Simulation summary

Compound; Case; Method; Remark; Isotropic hyperfine constant a(²⁹Si) [MHz]; Anisotropic HF interaction constant b for ²⁹Si (defined by A∥ = a + 2b) [MHz]
Si (elemental silicon); complex of a substitutional Zn atom and a substitutional Ge atom (ZnSi–GeSi), charge 0, spin 1, about Cs symmetry, nucleus: Si with 1 Zn at 2.33 Å and 3 Si at 2.34 Å, 3.98 Å from the atom with the most spin; hybrid DFT (HSE06); "the ground state is unsure; rough, as it's sensitive to the k-mesh; the isotropic part lacks core polarization"; 10.5; 0.67